Computed values

a freestanding AlN thin film with (0001) orientation and 10 cation layers derived from the wurtzite structure (P63mc) (uncovered surfaces) was studied in r2SCAN+rVV10 (remark: not checked against measurements), where its spacing between cation layers 1 and 2 (counted from the polarization's positive face) equals 2.514 Å, its spacing between cation layers 2 and 3 (counted from the polarization's positive face) equals 2.467 Å, its spacing between cation layers 3 and 4 (counted from the polarization's positive face) equals 2.465 Å, its spacing between cation layers 4 and 5 (counted from the polarization's positive face) equals 2.466 Å, its spacing between cation layers 5 and 6 (counted from the polarization's positive face) equals 2.466 Å and its spacing between cation layers 6 and 7 (counted from the polarization's positive face) equals 2.467 Å.